First-principles data

Mo5Ag2 in Fmmm by EAM (force field) -> bulk modulus 188 GPa
Co₃Pd₂Ni₃ in Pm, -1% equibiaxial strain in (001) by MACE-MPA-0 (machine-learned potential) -> volume 12.1 Å³ per atom
MoSeTe in P6̄m2 by LDA (remark: doubtful: it includes the strain energy of another functional's geometry) -> formation energy -0.43 eV per atom
fcc Tl, +4.5% [001]/[110] shear strain by PBEsol -> density of states within about 0.2 eV of the Fermi level 0.525 states/eV per atom, mean Fermi velocity 11.71 10⁵ m/s, energy relative to the unstrained cell 1.439 meV/atom, shear stress 0.269 GPa
MoReS₄, sheet by PBE -> lattice constant a 3.142 Å, lattice constant b 5.564 Å, mean distance to the nearest neighbour 2.395 Å, height between the outermost atoms 3.267 Å, shortest distance from Mo to its first shell of neighbours 2.407 Å, longest distance from Mo to its first shell of neighbours 2.466 Å
FeSi-type OsSi in P213 by optB88-vdW (remark: without LO-TO splitting) -> highest zone-center phonon frequency 472 cm⁻¹
HfZrS2Se2 in P3m1 by PBE+D3(BJ) -> lattice constant a 3.671 Å, lattice constant c 11.80 Å, density 5.931 g/cm³, mean distance to the nearest neighbour 2.589 Å
Rb₂Sn₂O₃ in R3̄m, -0.5% equibiaxial strain in (0001) by SevenNet-0 (machine-learned potential) -> energy relative to the unstrained cell 0.295 meV/atom, mean in-plane stress, positive in tension -0.381 GPa